## fcc Au(111) surface, 11.8 Å film
WC results
remark: doubtful: it includes the strain energy of another functional's geometry
surface energy σ: 0.9 J/m^2
measured: Au (fcc, Fm-3m): mean surface energy = 1.4 J/m²

## Sc2AlN3(001) surface (Immm), 18.3 Å film
DFT-PBEsol results
surface energy σ: 2.8 J/m^2

## CaMg2Bi2 (P-3m1), (11-20) surface, 9.6 Å film
PET-OMAD-S (machine-learned potential) results
surface energy σ: 0.6 J/m^2

## nickeline (NiAs) (P63/mmc), (10-10) surface, 12.6 Å film
PET-OMAD-S (machine-learned potential) results
surface energy σ: 0.9 J/m^2

## CaN2(100) surface (I4/mmm), 8.9 Å film
PBE+D4 results
remark: doubtful: it includes the strain energy of another functional's geometry
surface energy σ: 0.8 J/m^2

## C49 HfSi2(100) surface (Cmcm), 7.3 Å film
DFT-r2SCAN results
remark: doubtful: it includes the strain energy of another functional's geometry
surface energy σ: 2.0 J/m^2

## MgZn2-type ZrRu2(10-10) surface, 4.4 Å film
DFT-r2SCAN results
remark: doubtful: it includes the strain energy of another functional's geometry
surface energy σ: 2.5 J/m^2

## CdZnSSe(010) surface (Pmc21), 21.1 Å film
DFT-r2SCAN results
surface energy σ: 0.4 J/m^2

## CoCu (P-6m2), (11-20) surface, 8.6 Å film
DFT-PBE results
remark: doubtful: it includes the strain energy of another functional's geometry
surface energy σ: 2.4 J/m^2

## RbAsF6(11-20) surface (R-3), 7.8 Å film
PET-MAD-S 1.6+D3(BJ) (machine-learned potential) results
surface energy σ: 0.2 J/m^2

## LiZnP (F-43m), (110) surface, 10.2 Å film
PET-OMAD-S (machine-learned potential) results
surface energy σ: 0.7 J/m^2

## omega-phase Zr(0001) surface, 8.3 Å film
DFT-PBE results
remark: doubtful: it includes the strain energy of another functional's geometry
surface energy σ: 2.1 J/m^2
measured: Zr (α (hcp), P63/mmc): mean surface energy = 1.9 J/m²

## cubic Cs2ZrI6(111) surface, 13.3 Å film
TPSS results
remark: doubtful: it includes the strain energy of another functional's geometry
surface energy σ: 0.0 J/m^2

## InGaO3 II(10-10) surface, 5.7 Å film
DFT (LDA) results
surface energy σ: 1.1 J/m^2

## CaAl2Ge2(10-11) surface (P-3m1), 6.5 Å film
DFT-PBE results
surface energy σ: 0.9 J/m^2

## SrLa(11-20) surface (P-6m2), 9.6 Å film
PET-MAD-S 1.6 (machine-learned potential) results
surface energy σ: 0.6 J/m^2

## Hf2CN(10-10) surface (R-3m), 5.5 Å film
PET-OMAD-S (machine-learned potential) results
surface energy σ: 3.5 J/m^2

## PdNiSi2(010) surface (Pmn21), 5.4 Å film
MACE-MPA-0 (machine-learned potential) results
surface energy σ: 1.5 J/m^2

## Au2Cu (P-3m1), (0001) surface, 13.2 Å film
DFT (LDA) results
remark: doubtful: it includes the strain energy of another functional's geometry
surface energy σ: 0.9 J/m^2

## Na2SO4-V(010) surface, 7.3 Å film
MACE-MPA-0 (machine-learned potential) results
surface energy σ: 0.5 J/m^2

## In2GaAsP2 (Cc), (010) surface, 18.5 Å film
DFT (LDA) results
remark: doubtful: it includes the strain energy of another functional's geometry
surface energy σ: 0.8 J/m^2

## BiSI(010) surface (Pnma), 8.3 Å film
PW91 results
remark: doubtful: it includes the strain energy of another functional's geometry
surface energy σ: 0.2 J/m^2

## KHg2(110) surface (Imma), 9.0 Å film
DFT-PBE results
surface energy σ: 0.2 J/m^2

## IrPtSi2(010) surface (P21/m), 5.3 Å film
PET-MAD-S 1.6 (machine-learned potential) results
surface energy σ: 2.0 J/m^2